Simulation summary

trigonal Sc2AuAl3 in P3m1 was studied in r2SCAN, where its formation energy equals -0.65 eV per atom.
Zn2HfZrN4 in P2/m was studied in PBEsol, where its bulk modulus equals 207 GPa.
Within HISS, tetragonal Mo3Pt12Al in P4/mmm is found to have a density of states within about 0.4 eV of the Fermi level of 0.410 states/eV per atom, a spin polarisation near the Fermi level of 46.53 % and a largest spin moment on one atom of 1.961 μB.
tetragonal TiPt2 in I41/amd was studied in PBEsol, where its density of states within about 0.4 eV of the Fermi level equals 0.936 states/eV per atom.
Within r2SCAN, WCrPd4 in P4/mmm (remark: not the ground state; doubtful) is found to have a calculated band gap of 0.00 eV.
tetragonal FeCoPd6 in P4/mmm (at 7.5 GPa) was studied in LDA, where its density of states within about 0.2 eV of the Fermi level equals 1.400 states/eV per atom, its spin polarisation near the Fermi level equals -58.58 % and its largest spin moment on one atom equals 3.095 μB.
Within PBEsol, rhombohedral Gd2Rh3Al in R-3m (at 5 GPa) is found to have a change in volume of -3.257 %.
Within vdW-DF3-opt2, tetragonal Au5Zn4Ge in P4/mmm is found to have a density of states within about 0.2 eV of the Fermi level of 0.236 states/eV per atom.
Within PBEsol, tetragonal MgScAg2 in P4/mmm (constrained to the MgYAg2 lattice) is found to have a bulk modulus of 46 GPa.
Within HSE06, B3AlP3As in Pmm2 is found to have a calculated smallest direct gap of 0.803 eV.
red oxygen (O) (at 6 GPa) was studied in rev-vdW-DF2 (remark: doubtful), where its mean distance to the nearest neighbour equals 1.212 Å.
Within r2SCAN, CrIr3 in Pm-3m (+0.75% uniaxial strain along [111]) is found to have a lattice constant a of 3.812 Å, a density of 18.84 g/cm³, a mean distance to the nearest neighbour of 2.688 Å, a shortest distance from Ir to its first shell of neighbours of 2.688 Å, a longest distance from Ir to its first shell of neighbours of 2.704 Å and a mean transverse strain of -0.120 %. In the lab, unstrained CrIr3 (α', ordered Cu3Au type, Pm-3m) shows a = 3.801 Å.
hexagonal MoPd5 in P-62m was studied in optB88-vdW, where its calculated band gap equals 0.00 eV.
cubic MoCu3 in Fm-3m was studied in TM, where its volume equals 12.4 Å³ per atom.
Within r2SCAN, monoclinic Ir4Co4Si3Ge in Pm is found to have a magnetic moment of 0.43 μB per atom.
Within MACE-MPA-0 (machine-learned potential), triclinic MgCdCoAs2O8 in P1 ((001) plane strained biaxially by +0.8%) is found to have a volume of 13.7 Å³ per atom.